| Crystal | Space group | Functional | Shear modulus [GPa] | Young's modulus [GPa] |
|---|---|---|---|---|
| trigonal AlCr₈Ta₃ | P3m1 | r²SCAN | 93 | 246 |
| cubic CoTcTi₂ | Fm3̄m | r²SCAN | 99 | 253 |
| PdSn4 | Ccce | r²SCAN+rVV10 | 27 | 72 |
| CsSmSe4 | P4/nbm | r²SCAN+rVV10 | 21 | 54 |
| monoclinic Sn₉TiO₂₀ | C2/m | r²SCAN | 100 | 259 |
| monoclinic Cr₂MgS₄ | C2/m | r²SCAN | 46 | 114 |
| rhombohedral Bi₃AsS₃ | R3m | r²SCAN+D4 | 18 | 46 |
| monoclinic Al₂Cu₂SeS₃ | C2 | r²SCAN | 37 | 96 |
| trigonal AuRh₂ | P3̄m1 | r²SCAN | 85 | 227 |
| triclinic Ca₄GeN₄ | P1̄ | r²SCAN | 45 | 116 |
| monoclinic SnCdCu₂Te₂Se₂ | C2 | r²SCAN+rVV10 | 21 | 56 |
| orthorhombic Au₃Pd₂Ba₃ | Cmcm | GGA-PBEsol | 16 | 44 |